[HSE06 (partly with r²SCAN force constants) + T-matrix and Boltzmann transport] Ge, substitutional Na (Na_Ge), charge state -3, off-site Na (interstitial–vacancy-like), free-carrier scattering neglected, defect concentration 1×10²⁰ cm⁻³ (remark: the same calculation in r2SCAN missed its lab check on dopants that give free carriers; from a small supercell, whose images affect the defect strongly; rough, as an atom is too loosely held to be harmonic): mean phonon-defect scattering rate at 0.5 THz (force-constant perturbation only) = 0.23 ns⁻¹, mean phonon-defect scattering rate at 1 THz (force-constant perturbation only) = 5.4 ns⁻¹, mean phonon-defect scattering rate at 1.5 THz (force-constant perturbation only) = 170 ns⁻¹, mean phonon-defect scattering rate at 2 THz (force-constant perturbation only) = 130 ns⁻¹, mean phonon-defect scattering rate at 3 THz (force-constant perturbation only) = 100 ns⁻¹, mean phonon-defect scattering rate at 4 THz (force-constant perturbation only) = 170 ns⁻¹
[r²SCAN] NiSi (nickel silicide) [#62], off-center N_Ni paired with off-center O_Ni, MnP-type, 96 sites, relaxed pair distance 4.03 Å, unrelaxed site spacing 2.69 Å, sharing no host nearest neighbours, N neighbours 3 Si + 1 Ni, O neighbours 3 Si (remark: not checked against measurements; may include binding to the vacancies beside the guests; the interaction reaches far, so further shells and periodic images may matter): binding energy E_b (positive values indicate an attractive interaction) = -0.136 eV
[r²SCAN-D4//ωB97X-D3(BJ)] the gas-phase ligand exchange Mo(CH2CHCH2)4 + AlCl3 → Mo(CH2CHCH2)3Cl + Al(CH2CHCH2)Cl2 (remark: not checked against measurements): enthalpy change of the reaction at 298 K = 64.0 kJ mol⁻¹
[DD-PBE0 on HSE06 geometries] HfSiO4 [I41/amd], Ti on Hf's site next to interstitial H, charge 0, spin 1/2, about C1 symmetry, nucleus: O with 1 Si at 1.62 Å, 1 Hf at 2.11 Å and 1 Ti at 2.17 Å, 2.17 Å from the atom with the most spin (remark: the sign means little, as η is near 1): quadrupolar coupling constant χ of oxygen-17 = -2.98 MHz
[HISS] Si, Na-Au pair (Na_i–Au_Si), total magnetization (μB): 0 for q = 0, 1 for q = -1, metastable minimum for q = 0 (remark: the spin is unsure): mass-weighted lattice relaxation ΔQ between the 0 and -1 charge states = 3.15 amu^½ Å, ΔR_max between charge states 0 and -1 = 0.21 angstrom
[RPBE//rev-vdW-DF2] reaction AlH(Me-amd)* → Al(Me-amd)* + H* on Al-terminated NiAl(100), Me-amd: N,N'-dimethylacetamidinate (remark: this method puts whole depositions too far uphill): energy change of the surface reaction, each species adsorbed on its own = 0.01 eV
[HSE] V_O + S near the interface of a-Al2O3 on a-SiO2, at a depth of 0.6 Å in amorphous Al2O3 from interface 1 (remark: one site in one model; a metastable level; includes a wider rearrangement of the stack; its depth differs with its charge; this method missed its lab check): +2/+1 trap level above the valence band edge of amorphous Al2O3 = 1.53 eV
[HSE06 on r²SCAN+rVV10 geometries] Pca2₁ HfO2 with Al on 6.25% and W on 3.12% of the cation sites, fully relaxed, one Hf29Al2WO64 SQS, uniform switching through the tetragonal P4_2/nmc structure (remark: not checked against measurements; the tetragonal structure is distorted): transition-state energy for polarization switching, relative to the initial polar state = 35.9 meV per formula unit
[LC-ωPBE-D3(BJ)/SMD//B3LYP-D4 with no outer waters] formation of [Mo(C2H4NO2)(OH)3(H2O)] from [Mo(OH)4(H2O)2] and C2H5NO2 in aqueous solution with release of 2 H2O, ligand, in any protonation state: glycinate (remark: not checked against measurements, and ωB97M-V/SMD's mean absolute error on binding constants is 9.3 log units): log_10 K (25 °C) = 10.0
[r²SCAN+rVV10] shorted ZrO2-based FeCAP (Pca21 phase, (001) orientation) with WSi2(001) electrodes terminated by silicon, 8 cation planes thick, tetragonal WSi2 strained to fit the film, abrupt single-domain model, polarization counted from cubic fluorite, polarized from bottom to top, with one O moved from the film's outermost layer into the electrode at the top interface, one per 53 Å², neutral cell, planes counted from the interface that the polarization points away from (remark: not checked against measurements): N(E_F) in cation plane 7 = 0.0044 per eV per cation, N(E_F) in cation plane 8 = 0.057 per eV per cation
[r²SCAN+rVV10] vitreous Ga2O3, reaction Ga-O + NH3 → Ga-NH2 + H-O of one molecule with one Ga-O bond, product of attack at the Ga of one GaO4 unit, on a typical 1.84 Å bond whose leaving O was shared by 3 Ga at 114° and 114° to it (remark: a learned potential made the glass; other bonds change too; the attacked bond doesn't fully break): atoms-in-molecules (AIM) charge on the Ga undergoing attack = 1.96 e, Bader charge q(O) of the leaving atom = -1.29 e, net Bader charge on the reacting molecule's N = -1.34 e, q_Bader(transferred H) = 0.62 e
[r²SCAN] TiN [Fm-3m], ordered alloy with Mo on 1 of 8 Ti sites, neutral Ti7MoN8 cell of symmetry Fm-3m, in tension along [100], other stresses relaxed: true tensile stress σ at ε = 1% = 5.50 GPa, true tensile stress σ at ε = 2.5% = 12.6 GPa, true tensile stress σ at ε = 5% = 21.8 GPa, true tensile stress σ at ε = 7.5% = 28.4 GPa, true tensile stress σ at ε = 10% = 32.2 GPa, true tensile stress σ at ε = 12.5% = 33.9 GPa
[r²SCAN] HfB2 [P6/mmm], N migration by the interstitial mechanism, at the highest saddle for diffusion within the (001) plane, N next to 1 B: d_min(N-B) = 1.42 angstrom, separation of the nitrogen atom from the closest ideal N-neighboring boron lattice site = 1.17 angstrom, N jump distance = 1.56 angstrom
[r²SCAN+rVV10] polar o-phase (Pca21) Hf0.5Zr0.5O2 (111) layer between two grounded Ir (111) contacts, 6 cation planes thick, ordered alloy, fcc Ir strained to fit the film, abrupt single-domain model, polarization counted from cubic fluorite, with 1/2 O removed and 1/2 N added for each outermost cation at its top interface, polarized toward the top interface, at the interface that the polarization points toward (remark: not checked against measurements): maximum protrusion of film oxygen beyond the film's outermost cations = 0.48 angstrom
[DD-PBE0 on HSE06 geometries] α-Al2O3 [R-3c], C on O's site next to Si on Al's site, charge 0, spin 1/2, about C1 symmetry, nucleus: Si with 5 O at 1.79 to 1.99 Å and 1 C at 1.80 Å, part of the defect, 1.8 Å from the atom with the most spin: atomic spin population (Voronoi partitioning) = 0.011 electrons
[optB88-vdW//rev-vdW-DF2] the reaction AlCl3* + CuI* → AlCl3I* + Cu* on Al/Cu-terminated η2-CuAl(001) (axes b < c < a) (remark: the same calculation in rev-vdW-DF2 missed its lab check; the barrier may be too low, as DFT didn't follow the whole path): activation energy relative to the separately adsorbed reactants = 1.50 eV
[LAK on r²SCAN geometries] non-crystalline In–Ga–Zn oxide with [In]:[Ga]:[Zn] = 2:3:1, O atom (bonded to 1 In, 2 Ga and 1 Zn; 3.09 Å from the defect) at interstitial H (charge -1; as H on metal; nearest metals Zn at 1.6 Å, Zn at 1.8 Å, In at 2.6 Å, Ga at 3.1 Å and Ga at 3.4 Å) (remark: such values missed their lab check; a learned potential made the glass; usually not the lowest form at this charge; includes a lasting rearrangement of the glass): ¹⁷O C_Q = 3.39 MHz
[ωB97M-V/SMD//B3LYP-D4] third transition state in the aqueous cleavage of the Sn-O bond of SnF3-OSi(OH)3 (a cluster model of a silicate of Sn) by HF2⁻, 3 further explicit waters, etchant at 1 mol/L, a path on which the metal first binds the new group; at this point: 2 H transfers: Sn-O WBO (bond to leaving group) = 0.40, IAO atomic charge at the Sn centre = 2.13 e, IAO atomic charge on the departing O atom = -0.92 e
[r²SCAN] near-interfacial oxygen vacancy in the HfO2/GaN(0001) system, GaN(0001)/a-HfO2, Ga face, interface 1, 0.8 Å into a-HfO2, site coordinated by 1 Ga + 2 Hf (remark: one site in one model; includes a wider rearrangement of the stack; not converged with the cell's size; the same calculation in HSE06 missed its lab check): U_eff = E(q+1) + E(q−1) − 2E(q) at q = 0 = 2.16 eV
[r²SCAN] SiO2/Si0.5Ge0.5(001) strained to Si, Si dangling bond (backed by two Si and one Ge, a centre of the Pb family) near the interface, 0.9 Å into the Si0.5Ge0.5 from interface 1, total charge 0, reaction: Si-F + H2O → Si-OH + HF (remark: one path at one site in one model; the reactants have a lower arrangement; not checked against measurements): activation energy of the forward reaction = 0.89 eV, E_FS − E_IS = -0.05 eV
[GGA-PBEsol] strontium-doped Hf0.5Zr0.5O2 in the polar Pca2_1 phase, Sr on 6.25% of cation sites with compensating V_O on 3.12% of O sites, (001) thin film, in-plane biaxial strain 0%, one Hf15Zr15Sr2O62 quasirandom supercell, homogeneous ferroelectric switching along the Pbcm path in which O²⁻ penetrates the cation planes (remark: the same calculation in r2SCAN+rVV10 missed its lab check; real films switch at far lower fields): intrinsic switching field from the maximum slope of the energy path, forward = 17.4 MV/cm, intrinsic coercive field for backward switching, from the steepest slope of the energy path = 17.7 MV/cm
[LAK on r²SCAN geometries] amorphous Ga-Zn oxide (Ga:Zn = 1:1), O atom (bonded to 2 Ga and 1 Zn; 2.88 Å from the defect) at an O vacancy holding one H (charge +1; as H on metal; the missing O was bonded to 2 Ga and 1 Zn; nearest metals Ga at 1.5 Å, Ga at 2.1 Å, Zn at 2.3 Å, Ga at 3.3 Å and Ga at 3.4 Å) (remark: such values missed their lab check; a learned potential made the glass): ¹⁷O C_Q = 5.20 MHz
[r²SCAN+rVV10] SiO2(101) (α-cristobalite, 4.9 single silanols/nm²), band of the rock of CH3 bonded to O (6 modes per cell) at the reacting site before the step O-Hf(OMe)3* + H2S → O-Hf(OMe)2(SH)* + MeOH (earlier: Hf(OMe)4 monomer binds at O-H and loses OMe as MeOH), 1.6 nm² supercell (remark: not checked against measurements): IR intensity per cell from the dynamic dipole normal to the surface = 6.8 km/mol
[r²SCAN+rVV10] SrZrO3 (perovskite, 8 f.u.) with Nb-for-Zr substitution (×2) and Sr vacancy (×1), lowest-energy configuration found, zero stress, space group P1 (remark: not checked against measurements): average length of the bonds to strontium = 2.696 angstrom, length of the shortest bond to any strontium atom = 2.500 angstrom, effective coordination number (ECoN) of Sr = 8.7, maximum displacement d_max of Sr from its ideal site = 0.18 angstrom, average length of the bonds to zirconium = 2.089 angstrom, length of the shortest bond to any zirconium atom = 2.036 angstrom
[rev-vdW-DF2] pristine AlN(10-10), ordered monolayer of the phosphonic acid C7H9O3P (R-PO(OH)2 → RPO3H* + H*, R = benzyl, H* on a surface anion), grafting density 3.24 molecules/nm², 1 per simulation cell (remark: this kind of calculation missed its lab check; such changes were mostly too negative; protons moved, so the layer isn't quite the equation's product): coating-induced vacuum level shift without band bending = 0.93 eV
[optB88-vdW//rev-vdW-DF2] elementary step CH3C(O)2CHC(CH2)O* + O* → CH3C(O)2CHC(CH)O* + OH* on Ir(100) (remark: the same calculation in rev-vdW-DF2 missed its lab check): activation energy relative to the separately adsorbed reactants = 1.29 eV
[r²SCAN+rVV10] TiO2 in the rutile structure with Ti partially replaced by Y and P (1 and 1, respectively, in 16 formula units), space group P1, lowest-energy configuration sampled, fully relaxed at zero pressure, a ≤ b in the parent rutile frame (remark: this method missed its lab check; the rutile cell can't hold a distortion that may lower it; the cell is polar, so this may be a frozen ferroelectric's response; undoped rutile TiO2 comes out much too soft): soft-mode frequency along the a axis = 63 cm⁻¹, polar soft-mode frequency ω_SM along b = 59 cm⁻¹, frequency of the soft mode polarized along c = 59 cm⁻¹, relative weight of the soft mode in the phonon part of the permittivity (E ∥ a) = 0.35, fraction of the b-axis ionic permittivity due to the soft mode = 0.12, relative contribution of the soft mode to the lattice dielectric constant along c = 0.63
[GGA-PBEsol] Fe_6 cluster on monolayer WS2, no reaction with the surface (remark: the same calculation in r2SCAN+rVV10 missed its lab check; the flat form isn't level): relative energy of the upright or heaped isomer with respect to the flat-lying isomer = -2.01 eV
[harmonic transition-state theory on RPBE//rev-vdW-DF2] decomposition of SiHCl3* to SiCl3* + H* over silicon-terminated NbSi2(10-12) with preadsorbed fluorine (16.3 atoms/nm²), 1.53 nm² surface supercell (remark: the layer has a lower arrangement that the search missed; the barrier may be too high, as the path starts above the reactants' lowest state; the surface itself rearranges; the layer rearranges into a higher form than its reference, and a lower one may exist; may include a further rebuilding of the surface; may be too fast, as any rise to the separated fragments isn't counted): log10 γ (reaction probability per gas-phase collision with the surface, no blocking by the layer, 300 °C) = -47.1
[r²SCAN] amorphous gallium-zinc oxide (2:1 Ga:Zn), Zn atom (bonded to 4 O; 3.35 Å from the defect) at interstitial H (charge -1; as a hydroxyl; nearest metals Ga at 2.5 Å, Ga at 2.5 Å, Ga at 2.6 Å, Ga at 3.0 Å and Ga at 3.1 Å) (remark: not checked against measurements; a learned potential made the glass; metals trap two of the electrons; includes a lasting rearrangement of the glass; without the cell's charged background, about 0.2 eV higher per unit of positive charge; with the core hole its sign may differ): Zn 1s binding energy shift in the initial-state approximation, relative to the Zn mean in the pristine film = -0.24 eV, Zn 1s BE shift (initial state only, same atom, defective minus pristine) = -0.16 eV
[collision-limit rate theory on CCSD(T)//ωB97X-D3(BJ)] gas-phase ligand-exchange reaction ZrHF3 + AlH3 → ZrH2F2 + AlH2F (remark: not checked against measurements; no saddle was found, and the real rate may be far lower; the pair may be trapped as a complex): log10 of the upper-bound bimolecular rate constant in cm³/(molecule·s) at 100 °C (high-pressure limit) = -14.7, log10 of the upper-bound bimolecular rate constant in cm³/(molecule·s) at 200 °C (high-pressure limit) = -13.4, log10 of the upper-bound bimolecular rate constant in cm³/(molecule·s) at 300 °C (high-pressure limit) = -12.5, log10 of the upper-bound bimolecular rate constant in cm³/(molecule·s) at 400 °C (high-pressure limit) = -11.9
[r²SCAN+rVV10 on rev-vdW-DF2 geometries] clean aluminum (111) surface, ordered monolayer of the phosphonic acid C7H9O3P (R-PO(OH)2 → RPO3H* + ½ H2, R = benzyl), grafting density 3.63 molecules/nm², 1 per simulation cell (remark: not checked against measurements): bare-surface work function Φ_0 = 4.17 eV